| Formula | Space group | Case | Theory | Remark | Result |
|---|---|---|---|---|---|
| wurtzite AlN | P63mc | aluminum on the nitrogen site, charge +3, spin 1/2, about C1 symmetry, nucleus: Al with 4 N at 1.87 to 1.91 Å, 4.68 Å from the atom with the most spin | HSE06 hybrid DFT | this charge is never the stable one; the isotropic part lacks core polarization | smallest-magnitude principal value of the ²⁷Al hyperfine tensor 22.1 MHz; intermediate-magnitude principal component of A(²⁷Al) 22.1 MHz; largest-magnitude principal component of A(²⁷Al) 28.2 MHz |
| Mg-Hf co-doped wurtzite Al0.75Sc0.25N with 2.08% Mg and 2.08% Hf on the cation sites | - | stress-free, one quasi-random Al34Sc12HfMgN48 cell, single domain | r2SCAN meta-GGA | not checked against measurements | stiffness coefficient C11 322 GPa; stiffness coefficient C12 144 GPa; stiffness coefficient C13 127 GPa; stiffness coefficient C33 244 GPa; stiffness coefficient C44 103 GPa |
| Ce-substituted Pca2₁ Hf0.5Zr0.5O2, 3.12% of cation sites | - | stress-free, one quasi-random Zr16Hf15CeO64 cell, uniform polarization reversal with the polar and spacer layers swapping roles | r2SCAN+rVV10 | this method missed its lab check; another path to the same state is lower; real films switch at far lower fields | ideal coercive field from the steepest point of the switching energy profile, forward 16.3 MV/cm; intrinsic Ec from the steepest slope of the path (backward) 16.5 MV/cm |
| Al(CH3)ClI(ads) on Al-terminated CuAl2(001), θ phase | - | - | optB88-vdW//rev-vdW-DF2 | the same calculation in rev-vdW-DF2 missed its lab check on binding energies | ΔG of adsorption at 200 °C and a pressure of 10 Pa, harmonic adsorbate model -0.54 eV; ΔG of adsorption at 300 °C and a pressure of 10 Pa, harmonic adsorbate model -0.26 eV; ΔG of adsorption at 400 °C and a pressure of 10 Pa, harmonic adsorbate model 0.00 eV |
| pristine Ru(0001) | - | inhibitor layer of thiophene (bound by thiophene → C4H4S*), 1.57 nm² cell, 0.6 molecules per nm² | r2SCAN+rVV10 | - | van der Waals surface coverage 0.21; largest pinhole diameter 8.8 Å; average elevation of the molecules' outermost atoms above the surface 2.8 Å |
| the gas-phase dissociative ionization e⁻ + B2(OH)4 → HOBB(OH)2⁺ + OH + 2 e⁻ | - | parent molecule: tetrahydroxydiboron | B2GP-PLYP-D3(BJ)//ωB97X-D3(BJ) | not checked against measurements; a structure keeps a stray imaginary mode | 0 K thermochemical threshold energy 12.37 eV |
| Si-Si bond scission (Si cluster model: SiH2(SiH3)-SiH3, etchant: aqueous HO2⁻, O-O bond unbroken) | - | 3 further explicit waters, etchant at 1 mol/L, associative path | ωB97M-V/SMD//B3LYP-D4 | this method missed its lab check; the change with temperature is unreliable; rough, as its top isn't a saddle | overall free-energy barrier ΔG‡ (80 °C, largest climb from the reactants or any earlier minimum) 71.2 kJ/mol; log10 of the reaction rate per bond in 1/s from the Eyring equation at 80 °C with 1 M etchant 2.3 |
| amorphous oxide of Ga and Zn in the atomic ratio 1:2 | - | O atom (bonded to 1 Ga and 3 Zn; 3.64 Å from the defect) at interstitial H (charge +1; as a hydroxyl; nearest metals Zn at 2.5 Å, Zn at 2.5 Å, Zn at 2.5 Å, Zn at 2.9 Å and Ga at 2.9 Å) | r2SCAN meta-GGA | such values missed their lab check; a learned potential made the glass | ¹⁷O NMR quadrupolar coupling parameter C_Q 1.65 MHz; asymmetry ηQ of the quadrupole coupling tensor 0.51 |
| isolated neutral He–Ru atom pair | - | lowest electronic state found, spin-unrestricted | scalar-relativistic r2SCAN | - | number of spin-up minus spin-down electrons with the atoms 0.35 Å apart 2; number of spin-up minus spin-down electrons with the atoms 0.4 Å apart 2; number of spin-up minus spin-down electrons with the atoms 0.45 Å apart 2; number of spin-up minus spin-down electrons with the atoms 0.5 Å apart 2; number of spin-up minus spin-down electrons with the atoms 0.6 Å apart 2; number of spin-up minus spin-down electrons with the atoms 0.7 Å apart 2 |
| gaseous 1,3-C4F6 | - | name: hexafluoro-1,3-butadiene | ωB97M-V without VV10//ωB97X-D3(BJ) | - | electric dipole moment 0.91 D; isotropic static electronic polarizability 8.26 Å³ |
| N_O at the 180° (11-20) DW in R3c-LiNbO3 | - | the Y wall, charge -1, defect at (0.25, 0.625, 0.875) of the non-polar parent's rhombohedral cell, one defect per 82 Å² of wall | r2SCAN+rVV10 | not checked against measurements; the two domains differ here, though by symmetry they shouldn't; uncorrected for its images' field, which can attract the wall | domain-wall binding energy of the defect (positive = bound) 0.186 eV; magnitude of ΔE between the domains on either side of the wall 0.033 eV |
| cubic AlNi | Pm-3m | one Cl atom captured by the Al monovacancy, Cl next to 8 Ni and 5 Al, including the vacancy's formation, Cl taken from Cl2 gas, removed Al referred to the pure element | r2SCAN+rVV10 on rescaled r2SCAN geometries | not checked against measurements | E_sol (no ZPE) 3.94 eV; solution energy E_sol with r²SCAN ZPE 3.95 eV |
| one Ag atom on a substrate-free 1H-WSe2 single layer with an isolated Se vacancy in the upper atomic plane of Se | - | where it lands from above | r2SCAN+rVV10 | this method missed its lab check | height above the mid-plane of the sheet 2.07 Å |
| dissociative attachment process e + CH2CHO → O⁻ + C2H3 in the gas phase | - | parent molecule: vinoxy radical | PBE0-D3(BJ)//ωB97X-D3(BJ) | not checked against measurements | 0 K thermochemical threshold energy 4.14 eV |
| Ni2Si | Pnma | (011) surface, outer planes as cut: Ni2/Ni2/Ni2/Ni2 at depths of 0.0/0.9/1.2/2.0 Å, axes: 5.0 × 3.7 × 7.0 Å | optB88-vdW//rev-vdW-DF2 | not checked against measurements | surface energy σ (at mid-range chemical potentials) 3.06 J/m^2 |
| Si | Fd-3m | ordered alloy with As substituting for 1 of 16 Si atoms, neutral Si15As cell of symmetry F-43m, in shear on (111) along [11-2], other stresses relaxed | RPBE | - | true (Cauchy) shear stress when sheared by 1.4% 0.51 GPa; true (Cauchy) shear stress when sheared by 3.5% 1.18 GPa; true (Cauchy) shear stress when sheared by 7% 2.16 GPa; true (Cauchy) shear stress when sheared by 10.5% 3.05 GPa; true (Cauchy) shear stress when sheared by 14% 4.08 GPa; true (Cauchy) shear stress when sheared by 17.5% 5.08 GPa |
| gas-phase reaction SbH2(NHMe) → SbH3 + HN=CH2 | - | - | ωB97M-V//PBE0-D3(BJ) | not checked against measurements | one-step activation enthalpy at 298 K 302.6 kJ/mol; GTS − G_reactants at 298 K and 1 bar, single step 305 kJ/mol; GTS − G_reactants at 500 K and 1 bar, single step 307 kJ/mol; GTS − G_reactants at 700 K and 1 bar, single step 308 kJ/mol |
| cubic Al | Fm-3m | N atoms randomly occupying interstitial sites, 2.9 per 100 lattice sites | LDA on PBEsol geometries | - | density of states at the Fermi level 0.39 states/(eV atom) |
| interstitial Mo atom in organosilicate glass (SiCOH) with 25% CH2 bridges | - | charge +1, mean over cells | PBEsol on r2SCAN geometries | not checked against measurements; the glass is a bond-switching model; an electronic state is unsure | Em for migration 10 Å away from the lowest-energy site 1.29 eV |
| polar o-ZrO2 with 6.25% of the cations replaced by Y and 1.56% of the O sites left vacant as compensation | - | (001) film at +2% biaxial strain, one quasi-random Zr30Y2O63 cell, single domain, axis 1 the long one and 3 along the polarization as counted from fluorite | r2SCAN+rVV10 | not checked against measurements | stiffness coefficient C11 246 GPa; stiffness coefficient C22 347 GPa; stiffness coefficient C33 336 GPa; stiffness coefficient C23 106 GPa; stiffness coefficient C13 74 GPa; stiffness coefficient C12 76 GPa |
| cubic Ge | Fd-3m | C substituting for Ge at the (111) coherent twin boundary, charge 0 | r2SCAN (VASP) | - | Bader charge on C at the site closest to the fault plane -1.1 e; distance from C on the site closest to the fault plane to its nearest Ge neighbor 2.108 Å; off-site shift Δr(C) at the site closest to the fault 0.01 Å; QTAIM charge of C at a site remote from the fault -1.1 e; minimum C–Ge distance far from the fault plane 2.110 Å; off-site shift Δr(C) at a site remote from the fault 0.00 Å |
| [Ni(C3H5NO2S)(H2O)3] in water | - | octahedral, triplet, ligand bound by 1 amine N, 1 carboxyl O and 1 thiol S; ligand, in any protonation state: L-cysteinate | ωB97M-V/SMD//B3LYP-D4 with no outer waters | - | IAO partial charge of Ni 1.28 e; intrinsic atomic orbital charge on the L-cysteinate ligand -1.50 e; mean IAO partial charge on the H₂O ligands 0.07 e; maximum hydrogen IAO charge 0.429 e; unpaired spin population on the Ni atom 1.70 |
| WC-type MoP | - | (10-10) top surface, current in that plane and perpendicular to [0001], single crystal with fully diffuse surfaces | r2SCAN + a Boltzmann size-effect model | not checked against measurements; its bulk resistivity comes from a calculation that missed its lab check | 295 K resistivity of a 5 nm-thick film 23.0 μΩ·cm; 295 K resistivity of a 10 nm-thick film 18.0 μΩ·cm; 295 K resistivity of a 20 nm-thick film 15.2 μΩ·cm |
| pristine Cu(111) | - | reaction Ru(tmm)(CO)3 → Ru(tmm)(CO)2* + CO* (Ru(tmm)(CO)3 = tricarbonyl(trimethylenemethane)ruthenium) at a full inhibitor layer of benzotriazole (bound by benzotriazole → C6H4N3* + ½ H2; 4.7 per nm²), 1.48 nm² cell | rev-vdW-DF2//r2SCAN+rVV10 | not checked against measurements; a surface atom is drawn up, over an unknown barrier; from a constrained structure, not a true saddle | transition-state energy referenced to the reactants at infinite separation 2.62 eV; surface reaction barrier starting from the adsorbed state 2.99 eV; shift of the transition-state energy by the inhibitor, inhibited less uninhibited surface, each at its best site 2.69 eV |
| amorphous Si4O5N2 network | - | reaction Si-N + H2O → Si-OH + H-N of one molecule with one Si-N bond, at one 1.76 Å bond picked as typical, with the attacked Si bonded to 3 O and 1 N, and the leaving N to 3 Si at angles of 111° and 119° to the bond | PBE0-D3(BJ) on r2SCAN+rVV10 geometries | not checked against measurements; a learned potential made the glass | energy of the pre-reaction complex relative to the gas-phase molecule and the bare glass -0.27 eV |
| pseudomorphic Al/W(110) | - | - | RPBE | the same calculation in r2SCAN+rVV10 missed its lab check on wetting | per-atom energy of deposited monolayer 1 relative to the unstrained bulk metal (negative if the film wets the substrate) -0.80 eV; formation energy per atom of monolayer 2 relative to the unstrained bulk metal -0.17 eV; formation energy per atom of monolayer 3 relative to the unstrained bulk metal 0.06 eV; Δγ for the first monolayer, bulk-metal reference -1.78 J/m^2; per-atom atomization energy of the first adsorbed monolayer, to free atoms and the bare substrate 3.96 eV; energy of the substrate-capped first monolayer relative to the uncapped overlayer, per film atom 0.97 eV |
| initially bare rutile SnO2(110), after adsorbing 3.1 HCl per nm² | - | reaction HCl(g) → HCl(surface, split or whole), 1.29 nm² cell | RPBE//r2SCAN+rVV10 | not checked against measurements; sensitive to the slab's thickness | integral reaction energy at this coverage, averaged from zero coverage -1.40 eV; incremental reaction energy, averaged from 2.3 per nm² up to this coverage -1.01 eV |
| Nb-doped 2H-WS2 (P63/mmc) with 2% of W sites substituted (3.7×10²⁰ cm⁻³) | - | bulk layered crystal, periodic array of neutral dopants, at the undoped r2SCAN+rVV10 lattice, no spin-orbit coupling | LAK on r2SCAN+rVV10 geometries | not checked against measurements | doping-induced valence band edge shift (aligned at the host cores) 0.047 eV; unfolded spectral weight of the valence band maximum 98 %; percentage contribution of niobium to the valence band maximum (VBM) 2.3 %; CBM shift upon doping, with host-core alignment 0.019 eV; CBM spectral weight 99 %; percentage contribution of niobium to the conduction band minimum (CBM) 0.5 % |
| gas-phase reaction SeMe(OtBu) → SeMe + OtBu | - | - | PBE0-D3(BJ) | - | reactant Se-O distance to the leaving group 1.798 Å; cumulative Wiberg-Mayer bond order of the leaving ligand to the remaining fragment 0.87; compliance-based force constant of the bond that breaks 334 N/m; Bader charge of the leaving ligand in the reactant -0.48 e; electronic dissociation energy to unrelaxed fragments 244 kJ/mol |
| gas-phase reaction Si(CH3)3(NHSi(CH3)3) + Si(OH)(NH2)3 → Si(CH3)3(OSi(NH2)3) + Si(CH3)3(NH2) | - | second reactant: a molecular model of a silanol on nitride; surface modeled: silicon nitride | PW6B95-D3(BJ)//ωB97X-D3(BJ) | not checked against measurements | ΔH_rxn at 298 K -54.7 kJ/mol |
| Zn-Si co-doped wurtzite AlN with 8.33% Zn and 8.33% Si on the cation sites | - | (0001) film at +1% biaxial strain, one quasi-random Al40Zn4Si4N48 cell | DFT (PBEsol) | the same calculation in r2SCAN+rVV10 missed its lab check | ordinary component of the high-frequency dielectric tensor, E ⊥ c 4.73; εzz^∞ (z ∥ c) 4.97 |
| trigonal Cu2ZrP2 | P-3m1 | r2SCAN structure | LAK | - | product of bulk resistivity and electron mean free path for current along a, with constant mean free path 55.9 ×10⁻¹⁶ Ω m²; ρ₀λ product along c (constant mean free path approximation) 33.8 ×10⁻¹⁶ Ω m²; constant-mean-free-path ρλ (harmonic mean over the three principal axes) 45.9 ×10⁻¹⁶ Ω m² |